Computed values

Mo_4 cluster on the clean m-WO$_{3}$(001) surface, lowest total energy among the structures sampled, no cluster-surface reaction
functional: HSE06+D3(BJ)//r²SCAN+rVV10
remark: the same calculation in r2SCAN+rVV10 missed its lab check; an atom lies within the surface
average energy per atom needed to remove all atoms of the cluster from the surface to vacuum as free atoms: 3.75 eV
energy to split into supported clusters of 2 and 2 atoms: 1.06 eV

interstitial O atom near the interface of a SiO$_{2}$ layer on Si(111), on the amorphous SiO$_{2}$ side of interface 1 at 2.9 Å, 1 O + 1 Si neighbours in the 0 state and 2 Si in the -2 state
functional: r2SCAN
remark: one site in one model; one charge is only metastable; includes a wider rearrangement of the stack; the same calculation in HSE06 missed its lab check
0/-2 CTL with respect to the VBM of Si: -0.34 eV
-1/-2 CTL with respect to the VBM of Si: -0.76 eV